Calculated properties

Formula; Symmetry; Theory; Remark; Mixing enthalpy with respect to I4/m MgB2S4 and I4/m MgB2Se4 [meV/atom]
MgB2Se3S; Cm, No. 8; r²SCAN+D3(BJ)-ATM; doubtful: it includes the strain energy of another functional's geometry; 3.360
MgB2Se2S2; Cm; r²SCAN+D3(BJ)-ATM; doubtful: it includes the strain energy of another functional's geometry; 6.927